{"formula": "MoS2Te2Ti", "sg": "P-6m2, hexagonal", "case": "biaxial ε∥ = +2.25%, (0001) plane", "xc": "rev-vdW-DF2", "average DOS within approximately ±0.2 eV of the Fermi level [states/eV per atom]": 0.625, "spin polarization around the Fermi energy [%]": 35.36, "largest local magnetic moment (spin contribution) [Bohr magnetons]": 0.200, "strain energy [meV per atom]": 9.436, "direction-averaged in-plane stress σip (positive for tension) [GPa]": 3.282}
{"formula": "KNp2Te6", "sg": "Immm, orthorhombic", "case": "biaxial ε∥ = +2%, (001) plane", "xc": "HSE06 hybrid DFT", "average DOS within approximately ±0.2 eV of the Fermi level [states/eV per atom]": 0.313}
{"formula": "Y2Ni2Zn", "sg": "Immm", "case": "+2.25% shear strain between [100] and [010]", "xc": "DFT-LDA", "average DOS within approximately ±0.2 eV of the Fermi level [states/eV per atom]": 0.662, "strain energy [meV per atom]": 1.476, "shear stress σs [GPa]": 1.240}
{"formula": "Cu6Sn", "sg": "R-3m, rhombohedral", "xc": "r²SCAN+SOC", "average DOS within approximately ±0.2 eV of the Fermi level [states/eV per atom]": 0.284}